First-principles data

[r²SCAN] GeNb2O5 (Pmmm): volume = 12.5 Å^3/atom
[r²SCAN] Co₉NbTa₂ (R3̄m, rhombohedral): formation energy per atom = -0.06 eV per atom
[r2SCAN+rVV10] Au4MoTe4 (Pca21): volume = 26.6 Å^3/atom
[r²SCAN] ordered Sr₀.₄Ca₀.₆O (C2/m, monoclinic): density ρ = 4.11 g/cm^3, formation energy ΔE_cp relative to the most competing phases = 33 meV atom⁻¹, E_coh = 5.49 eV per atom
[r²SCAN] Zn₈Co₇FeMn₄ (P1, triclinic): density ρ = 7.92 g/cm^3, formation energy ΔE_cp relative to the most competing phases = 55 meV atom⁻¹, E_coh = 3.21 eV per atom, total density of states (TDOS) at E_F = 0.45 per eV per atom
[r²SCAN] SnV₃ (Pm3̄n, cubic): lowest zone-centre optical mode frequency = 99 cm⁻¹, maximum phonon frequency ω_max at the Gamma point (no NAC) = 252 cm⁻¹
[r2SCAN+U] IrMn₂Ba₃O₉ (R3̄m, rhombohedral): volume = 13.4 Å^3/atom
[r2SCAN+rVV10] NbLa₃S₅ (R3̄, rhombohedral): net spin moment = 0.00 Bohr magnetons per atom
[r²SCAN] Ca₂Al₂SiO₈H₂ (I4̄2m, tetragonal): volume = 11.4 Å^3/atom
[G0W0@r2SCAN] ScNaGeS₄ (C2/m, monoclinic): calculated minimum direct gap minus fundamental gap from G0W0, excluding exciton binding = 0.04 eV
[r2SCAN+U] Ni₄Ca₅NaO₁₂ (C2, monoclinic) (remark: the magnetic order is undecided): max. atomic moment = 1.68 μ_B, μ_0M = 0.14 T, lowest energy among non-FM spin configurations, referenced to FM = 0.0 meV per magnetic atom
[r²SCAN] In5Si2 (P21/m): volume = 25.2 Å^3/atom
[r²SCAN] Al₃CoO₆ (R32, rhombohedral): modulus of rigidity = 166 GPa, modulus of elasticity = 411 GPa
[GLLB-SC] Bi₂YCs₃Se₆ (C2/m, monoclinic): calculated GLLB-SC band gap = 3.11 eV
[r2SCAN+U] Ag2HfVO5 (P-1): formation energy per atom = -2.21 eV per atom
[r2SCAN+rVV10] Bi4OTe3IF3 (R-3m): volume = 26.7 Å^3/atom
[r²SCAN] ZrMo3N (P4/mmm), (001) surface: surface formation energy = 2.03 J m⁻²
[r²SCAN] Be₃B₆C₂ (R3̄c, rhombohedral): volume = 7.9 Å^3/atom
[r²SCAN] PtSiS (Pca2₁, orthorhombic): formation energy per atom = -0.83 eV per atom
[r2SCAN+rVV10] Sn₃AlSb₃ (R3m, rhombohedral): formation energy per atom = 0.03 eV per atom
[r²SCAN] GaRuNbO6 (P-1): volume = 10.6 Å^3/atom
[r²SCAN] Hg₂AgPu₅ (Pn3̄m, cubic): formation energy per atom = -0.11 eV per atom
[r²SCAN] ordered Hf₀.₅Zr₁.₅Re₃Zn (P3m1, trigonal): modulus of rigidity = 87 GPa, modulus of elasticity = 232 GPa
[r²SCAN] MgSc₅Si (Cmcm, orthorhombic) (remark: the magnetic order is undecided): max. atomic moment = 0.29 μ_B, μ_0M = 0.14 T, absolute value of the spin polarization at E_F = 34 %, lowest energy among non-FM spin configurations, referenced to FM = 4 meV per magnetic atom